{"compound": "h-BN", "space_group": "P63/mmc, no. 194", "system": "(B_{N} + Al_{B}) complex, at the measured lattice, charge -1, spin 1/2, about Cs symmetry", "method": "PBEsol on HSE06 geometries", "net spin on all the Al atoms [electrons]": 0.11, "net spin on all the B atoms [electrons]": 0.68, "net spin on all the N atoms [electrons]": 0.21}
{"compound": "the aqueous conversion of [Co(C4H5NO4)(H2O)3] (octahedral, quartet, ligand bound by 1 amine N and 2 carboxyl O) to [Co(C4H5NO4)(H2O)4] (octahedral, quartet, ligand bound by 1 amine N and 1 carboxyl O)", "system": "balanced by liquid water; ligand, in any protonation state: L-aspartate", "method": "ωB97M-V/SMD//B3LYP-D4 with no outer waters", "remark": "not checked against measurements", "standard Gibbs energy change at 25 °C [kJ/mol]": 20.0}
{"compound": "[Ba(C2H4O7P2)(H2O)4]²⁻ dianion in the aqueous phase", "system": "distorted capped trigonal prismatic, singlet, ligand bound by 3 phosphoryl O, protonated at alcohol O; ligand, in any protonation state: 1-hydroxyethane-1,1-diphosphonate", "method": "B3LYP-D4/C-PCM with no outer waters", "O-H bond length of the most positive H [Å]": 0.970, "zero-point energy [kJ/mol]": 464.3, "coordination number of Ba": 7}
{"compound": "gaseous WCl5(NCO)", "system": "name: pentachloro(isocyanato)tungsten", "method": "G0W0@ωB97X-D3(BJ)//ωB97X-D3(BJ)", "remark": "not checked against measurements", "binding energy of occupied level 7 (counted from the highest, with levels of like energy grouped) [eV]": 13.9, "binding energy of occupied level 8 (counted from the highest, with levels of like energy grouped) [eV]": 14.3, "binding energy of occupied level 9 (counted from the highest, with levels of like energy grouped) [eV]": 14.3, "binding energy of occupied level 10 (counted from the highest, with levels of like energy grouped) [eV]": 15.1, "binding energy of occupied level 11 (counted from the highest, with levels of like energy grouped) [eV]": 15.3, "binding energy of occupied level 12 (counted from the highest, with levels of like energy grouped) [eV]": 16.8}